| crystal | space group | system | functional | remark | ω_max(Γ) [cm^-1] |
|---|---|---|---|---|---|
| In₂AlSb₃ | I4̄m2, no. 119 | (001) in-plane biaxial strain of +1% | r2SCAN | without LO-TO splitting | 304 |
| CdSnO3 | C2/m | - | MACE-MPA-0 (machine-learned potential) | without LO-TO splitting | 670 |
| Y₂MnSe₄ | Fd3̄m, no. 227 | same cell size and shape as Y₂ZnSe₄ | MACE-MPA-0 (machine-learned potential) | without LO-TO splitting | 235 |
| HfSi₅N₈ | Pm, no. 6 | - | SevenNet-0 (machine-learned potential) | without LO-TO splitting | 1062 |